Within binary-encounter-Bethe (BEB) theory on Hartree-Fock orbitals with an ωB97M-V threshold, gaseous Sn(OH)4 (name: tetrahydroxotin) (remark: not checked against measurements) is found to have an electron-impact total ionization cross section (TICS) at 12 eV of 0.0176 Å², an electron-impact total ionization cross section (TICS) at 15 eV of 0.395 Å², an electron-impact total ionization cross section (TICS) at 20 eV of 2.14 Å², an electron-impact total ionization cross section (TICS) at 30 eV of 5.31 Å², an electron-impact total ionization cross section (TICS) at 50 eV of 8.38 Å² and an electron-impact total ionization cross section (TICS) at 70 eV of 9.46 Å².